Simulation summary

amorphous InGaZnO4 (a-InGaZnO4), O atom (bonded to 1 In and 2 Ga; 3.20 Å from the defect) at an O vacancy (charge 0; the missing O was bonded to 3 In and 1 Ga; nearest metals Ga at 1.4 Å, In at 1.9 Å, In at 2.2 Å, In at 2.6 Å and Ga at 3.4 Å) by r2SCAN (remark: not checked against measurements; a learned potential made the glass; with the core hole its sign may differ) => initial-state O 1s core-level shift (CLS) from the mean O binding energy in the defect-free film 0.24 eV, initial-state oxygen 1s core-electron binding energy minus that of the same atom without the defect 0.00 eV